## InAlP2 (P3m1), +1% biaxial strain in the (0001) plane, other dimensions held
GGA-PBE results
mean distance to the nearest neighbour: 2.459 Å
shortest distance from P to its first shell of neighbours: 2.390 Å
longest distance from P to its first shell of neighbours: 2.596 Å

## ScGaAl2O6 (P-3m1, trigonal), lattice parameters set to ScInAl2O6 values
GGA-PBE results
mean distance to the nearest neighbour: 1.959 Å
mean distance from the Ga site to its 6 nearest neighbours: 2.129 Å